r2SCAN, for the best-conducting or the mean polarisation predicts that 3R-TaS2 has a ħω at interband Im ε = 1 (best-conducting or mean polarization) of 1.95 eV and a lowest plasmon energy for the most conductive or the average polarisation of 1.17 eV.
r2SCAN, for the best-conducting or the mean polarisation predicts that Ca4ScN3 (R-3m) has a ħω at interband Im ε = 1 (best-conducting or mean polarization) of 2.03 eV and a lowest plasmon energy for the most conductive or the average polarisation of 1.31 eV.
r2SCAN+rVV10, for the best-conducting or the mean polarisation predicts that GeTeS2 (Pbcm) has a ħω at interband Im ε = 1 (best-conducting or mean polarization) of 0.56 eV and a lowest plasmon energy for the most conductive or the average polarisation of 2.55 eV.
r2SCAN, for the best-conducting or the mean polarisation predicts that SnIn3O6 (R-3) has a ħω at interband Im ε = 1 (best-conducting or mean polarization) of 4.91 eV and a lowest plasmon energy for the most conductive or the average polarisation of 1.80 eV.
r2SCAN+rVV10, for the best-conducting or the mean polarisation predicts that ZnB4N4 (P-3m1) has a ħω at interband Im ε = 1 (best-conducting or mean polarization) of 2.11 eV and a lowest plasmon energy for the most conductive or the average polarisation of 1.60 eV.
r2SCAN, for the best-conducting or the mean polarisation predicts that LuNa2S2 (P-3m1) has a ħω at interband Im ε = 1 (best-conducting or mean polarization) of 0.57 eV and a lowest plasmon energy for the most conductive or the average polarisation of 1.52 eV.
r2SCAN, for the best-conducting or the mean polarisation predicts that Ba6O5 (P4/mmm) has a ħω at interband Im ε = 1 (best-conducting or mean polarization) of 0.90 eV and a lowest plasmon energy for the most conductive or the average polarisation of 0.92 eV.
r2SCAN, for the best-conducting or the mean polarisation predicts that InLaCa3O4 (I4mm) has a ħω at interband Im ε = 1 (best-conducting or mean polarization) of 0.37 eV.
r2SCAN+rVV10, for the best-conducting or the mean polarisation gives NdSr3O4 (Pm-3m) a ħω at interband Im ε = 1 (best-conducting or mean polarization) of 1.36 eV and a lowest plasmon energy for the most conductive or the average polarisation of 2.17 eV.
r2SCAN, for the best-conducting or the mean polarisation gives Y3Cu2O6 (I4/mmm) a ħω at interband Im ε = 1 (best-conducting or mean polarization) of 2.49 eV and a lowest plasmon energy for the most conductive or the average polarisation of 1.61 eV.
r2SCAN+rVV10, for the best-conducting or the mean polarisation gives In3Se4 (R-3m) a ħω at interband Im ε = 1 (best-conducting or mean polarization) of 1.10 eV.
r2SCAN, for the best-conducting or the mean polarisation predicts that Cu2H (P-3m1) has a ħω at interband Im ε = 1 (best-conducting or mean polarization) of 1.02 eV and a lowest plasmon energy for the most conductive or the average polarisation of 2.59 eV.